BaAgBi in P6₃/mmc
functional: PET-MAD-S 1.6 (machine-learned potential)
formation energy from the elements: -0.8 eV atom⁻¹

CsRbKCu₃AsP in R3m, superlattice period 2 + 2
functional: DFT-LDA
remark: doubtful: it includes the strain energy of another functional's geometry
formation energy from the elements: -0.2 eV atom⁻¹

Sc3Ru2Fe in Cmmm
functional: PET-OMat-S (machine-learned potential)
formation energy from the elements: -0.3 eV atom⁻¹

CoPdNi₂ in R-3m
functional: SevenNet-l3i5 (machine-learned potential)
formation energy from the elements: 0.1 eV atom⁻¹